DFT results

formula & case & method & remark & lowest (most negative or least positive) strain derivative of the formation energy among defect orientations, (001) biaxial tension, charge state +2, Fermi level at the valence band maximum [meV/%] & biaxial strain coefficient of the defect formation energy ((001) plane, tensile positive), highest value over all orientations, charge state +2, Fermi energy at the valence-band edge [meV/%] & rate of change of the formation energy with uniaxial-stress tensile strain along [110], q = +2, Fermi energy at the valence band edge, lowest value over orientations [meV/%] & maximum strain derivative of the defect formation energy over orientations, uniaxial tension along [110], charge state +2, Fermi level at the VBM [meV/%] \\
\hline
bixbyite yttrium oxide & complex of the O self-interstitial and Y-site Ge, in its lowest form at each charge & DD-r²SCAN & the supercell may bias an open shell's anisotropy; not checked against measurements & 13 & 67 & -33 & 44 \\